a-InGaZnO4, Zn atom (bonded to 4 O; 3.39 Å from the defect) at interstitial H (charge +1; as a hydroxyl; nearest metals Ga at 2.4 Å, Zn at 2.6 Å, Ga at 2.6 Å, Ga at 3.1 Å and Zn at 3.1 Å) / LAK on r2SCAN geometries (remark: such values missed their lab check; a learned potential made the glass; the sign means little, as η is near 1) / quadrupole coupling C_Q of ⁶⁷Zn: 35.5 MHz
amorphous oxide with a metal composition of In:Ga:Zn = 2:1:2, Zn atom (bonded to 4 O; to 5 O without the defect; 2.74 Å from the defect) at interstitial H (charge -1; as a hydroxyl; nearest metals Zn at 2.4 Å, In at 2.5 Å, Zn at 2.7 Å, Zn at 2.7 Å and In at 2.9 Å) / LAK on r2SCAN geometries (remark: such values missed their lab check; a learned potential made the glass; metals trap two of the electrons, and in HSE06 such forms are almost never as stable as charge +1; includes a lasting rearrangement of the glass) / quadrupole coupling C_Q of ⁶⁷Zn: 24.3 MHz